First-principles data

9R-BaRuO3 (R-3m), Ag substituting for Ru (site 2 of 2), 1 in 6 by DFT (r2SCAN) -> substitution energy 3.39 eV
rhombohedral Cd4Zn3SeTe6 (R3m), neutral Te-site vacancy (VTe) (site 4 of 6), 42-atom supercell, elemental reference states by SOGGA (remark: doubtful: it includes the strain energy of another functional's geometry) -> formation energy 2.60 eV